When a zinc antisite on the copper site (Zn_Cu) in stannite Cu2ZnSiS4 (space group I-42m) (under the most favorable growth conditions for the defect) is calculated with r2SCAN with HSE06 band edges (remark: further charges may be stable), the formation energy with the Fermi level at midgap is 0.83 eV. When the (0001) surface of Li3Al2 (space group R-3m) (ending in half a plane of Li over Li and Al) is calculated with r2SCAN, the surface energy per unit area is 0.73 J m⁻². When a substitutional tin impurity at the antimony site (Sn_Sb) in orthorhombic Ba2InSbSe5 (space group Cmc21) is calculated with r2SCAN+rVV10 with HSE06 band edges (remark: further charges may be stable; By its imaginary polar vibration the perfect crystal would distort at 0 K, and these numbers are for the undistorted form), the charge-state transition level (1+/1−) referenced to the VBM is 0.60 eV and the charge-state transition level (1+/1−) under the CBM is 0.88 eV. We ran r2SCAN with HSE06 band edges on a vacant bismuth site (Va_Bi) in tetragonal AgBiCr2O8 (space group I-4) (reservoirs: phases into which the host would decompose) (remark: further charges may be stable; By its imaginary polar vibration the perfect crystal would distort at 0 K, and these numbers are for the undistorted form) and found that its defect formation energy at the valence band maximum (q = +1) is 3.58 eV, its defect formation energy at the valence band maximum (q = -1) is 5.02 eV and its defect formation energy at the valence band maximum (q = -3) is 6.17 eV. When a magnesium antisite on the zirconium site (Mg_Zr) in triclinic Mg4ZrN4 (space group P-1) (under the most favorable growth conditions for the defect) is calculated with r2SCAN with HSE06 band edges, the defect formation energy at the valence band maximum (q = -1) is 3.36 eV and the defect formation energy at the valence band maximum (q = -2) is 4.76 eV. We ran r2SCAN with HSE06 band edges on a substitutional nitrogen impurity at the sulfur site (N_S) in tetragonal Al2S3 (space group I41/amd) (16h site at (0, 0.01, 0.75), under the most favorable growth conditions for the defect) (remark: further charges may be stable) and found that its defect formation energy at the valence band maximum (q = +1) is 2.62 eV, its defect formation energy at the valence band maximum (q = 0) is 1.82 eV and its defect formation energy at the valence band maximum (q = -1) is 2.56 eV. When monoclinic BiBrCl2 (space group Cm) is calculated with r2SCAN+rVV10, the E_exf is 9.8 meV/Å^2, the energy of exfoliation is 52 meV/atom and the exfoliation energy for a more favorable stacking order is 10.0 meV/Å^2. When triclinic VOF2(0 1 0) (space group P1) (terminated by 2 O over VF, from the bulk band edges) is calculated with r2SCAN+U, the E_vac − E_CBM is 6.52 eV. We ran r2SCAN on the (101) surface of CuPN2 (space group I-42d) (ending in half a plane of Cu over N) and found that its work function Φ is 5.58 eV. When the (010) surface of AgVTeO5 (space group P21/c) (ending in Ag (out of AgO) over O (out of AgO), O, V, O, Te, O and O) is calculated with r2SCAN, the E_CBM − E_SS (lowest unoccupied surface state) is 0.12 eV and the scalar surface stress ½ Tr f (positive if tensile) is -0.7 N/m. We ran HSE06 on a tantalum antisite on the aluminum site (Ta_Al) in alumotantite (AlTaO4) (remark: further charges may be stable) and found that its charge-state transition level (2+/0) referenced to the VBM is 4.19 eV, its charge-state transition level (2+/0) under the CBM is 0.77 eV, its charge-state transition level (0/2−) referenced to the VBM is 4.61 eV and its charge-state transition level (0/2−) under the CBM is 0.35 eV. We ran r2SCAN on orthorhombic Mg2GeS4 (space group Pnma) and found that its energy above the hull (EAH) is 0.0 meV/atom, its crystal binding energy relative to isolated atoms is 3.90 eV per atom and its ρ is 2.87 g cm⁻³.